First-principles data

Compound & System & Method & Al-As distance (bond to the leaving group) [Å] \\
\hline
aqueous Al–As cleavage intermediate of AlCl2(H2O)-AsH2 (cluster model for AlAs) with OH⁻ as the attacking species & 3 further explicit waters, etchant at 1 mol/L, hydrolysis; at this point: with the bond broken and no new group other than water on the metal & B3LYP-D4/C-PCM & 4.371 \\